* Y6Te3Se2 in C2/m, P atom occupying a Se lattice site (PSe), substituted fraction x = 1/6: DFT (PBEsol) mean density of states in a window of roughly ±0.4 eV centred on EF 0.606 states/eV per atom
* Nb5MoSn2 in P-4m2, V substituting for Nb (site 1 of 2), 10% V: DFT (PBEsol) mean density of states in a window of roughly ±0.4 eV centred on EF 1.021 states/eV per atom
* TiSn3S7Te in P3m1, As atom occupying a S lattice site (AsS) (site 2 of 7), substituted fraction x = 1/21: HSE06+D3(BJ) mean density of states in a window of roughly ±0.4 eV centred on EF 0.192 states/eV per atom
* Ti3N in R-3c, neutral Ti-site vacancy (VTi), cell size N_atoms = 32: DFT (PBEsol) mean density of states in a window of roughly ±0.4 eV centred on EF 0.884 states/eV per atom
* Pt2Sn3 in P63/mmc, Cu atom occupying a Pt lattice site (CuPt), Cu doping level: 8.33%: r2SCAN meta-GGA mean density of states in a window of roughly ±0.4 eV centred on EF 0.291 states/eV per atom
* ZrTi2MoN2 in P2/m, C atom occupying a N lattice site (CN) (next to 4 Ti and 2 Zr), substituted fraction x = 1/8: DFT-LDA mean density of states in a window of roughly ±0.4 eV centred on EF 0.563 states/eV per atom
* Ta15W in Pm-3m, vanadium atom occupying a Ta lattice site (site 1 of 4), substituted fraction x = 1/30: HSE06 hybrid DFT mean density of states in a window of roughly ±0.4 eV centred on EF 1.046 states/eV per atom
* ordered Hf0.75Zr2.25O in R32, S atom occupying an O lattice site (SO) (next to 3 Hf and 3 Zr), substituted fraction x = 1/8: vdW-DF2 mean density of states in a window of roughly ±0.4 eV centred on EF 0.636 states/eV per atom
* Sc6CuTe2 in P-62m, neutral antisite Cu on the Te sublattice (CuTe), cell size N_atoms = 27: SCAN mean density of states in a window of roughly ±0.4 eV centred on EF 1.168 states/eV per atom
* B20 PtAl in P213, Mg atom occupying an Al lattice site (MgAl), Mg doping level: 12.5%: SCAN+rVV10 mean density of states in a window of roughly ±0.4 eV centred on EF 0.317 states/eV per atom
* ZrW2MoS8 in Cm, neutral S-site vacancy (VS) (site 4 of 4), cell size N_atoms = 24: HSE06+D3(BJ) (remark: doubtful: the average over energy may be far from the value at the Fermi level itself, and can even change the other way) mean density of states in a window of roughly ±0.4 eV centred on EF 0.160 states/eV per atom
* Au5AgGa in P4/mmm, neutral Ag-site vacancy (VAg), cell size N_atoms = 28: HSEsol mean density of states in a window of roughly ±0.4 eV centred on EF 0.266 states/eV per atom
* Co6SiGe2 in P-62m, As substituting for Ge, 1 in 6: r2SCAN+rVV10 mean density of states in a window of roughly ±0.4 eV centred on EF 0.845 states/eV per atom, spin polarisation of the electronic states near the Fermi level -69.97 %, net spin magnetization integrated over the cell 21.16 Bohr magnetons, largest atomic spin magnetic moment 1.356 Bohr magnetons
* Zr3PdNiCuAl3 in P-6, neutral Zr self-interstitial (Zr_i), cell size N_atoms = 27: BEEF-vdW mean density of states in a window of roughly ±0.4 eV centred on EF 0.635 states/eV per atom
* MgPtPdGe in F-43m: r2SCAN meta-GGA mean density of states in a window of roughly ±0.4 eV centred on EF 0.431 states/eV per atom
* Ti2Pd3 in C2/m: HSE06 hybrid DFT mean density of states in a window of roughly ±0.4 eV centred on EF 0.517 states/eV per atom
* RhSn2 in I4/mcm: DFT-LDA mean density of states in a window of roughly ±0.4 eV centred on EF 0.394 states/eV per atom
* InSn3Se4 in P4/mmm: optPBE-vdW mean density of states in a window of roughly ±0.4 eV centred on EF 0.223 states/eV per atom
* CaAu2AgZn2 in P-3m1: r2SCAN meta-GGA mean density of states in a window of roughly ±0.4 eV centred on EF 0.351 states/eV per atom
* AgCu5P in P4/mmm, neutral Cu-site vacancy (VCu) (11-fold site), cell size N_atoms = 28: MVS mean density of states in a window of roughly ±0.4 eV centred on EF 0.319 states/eV per atom
* RhAgP2O8 in C2/m: DFT (PBEsol) mean density of states in a window of roughly ±0.4 eV centred on EF 0.500 states/eV per atom, spin polarisation of the electronic states near the Fermi level -2.20 %, largest atomic spin magnetic moment 0.137 Bohr magnetons
* ordered Sn0.4Ge0.3Si0.3 in Cm, Bi atom occupying a Ge lattice site (BiGe) (site 1 of 3), substituted fraction x = 1/9: HISS mean density of states in a window of roughly ±0.4 eV centred on EF 0.135 states/eV per atom
* half-Heusler DyPdBi, Pb atom occupying a Bi lattice site (PbBi), substituted fraction x = 1/8: HSE06 hybrid DFT (remark: doubtful: the cells may be in different spin or electronic states, so their differences needn't come from the stated change) mean density of states in a window of roughly ±0.4 eV centred on EF 0.424 states/eV per atom, spin polarisation of the electronic states near the Fermi level -74.83 %, net spin magnetization integrated over the cell 40.28 Bohr magnetons, largest atomic spin magnetic moment 5.043 Bohr magnetons
* Mg4ScSe5 in I4/mmm, Ca substituting for Mg (site 2 of 2), 1 in 20: DFT-LDA mean density of states in a window of roughly ±0.4 eV centred on EF 0.253 states/eV per atom